With AM05, we obtain for the (010) monoclinic CuBiO₂ surface in C2/m (5.4 Å thick film) a conduction band minimum below the vacuum level of 3.2 eV.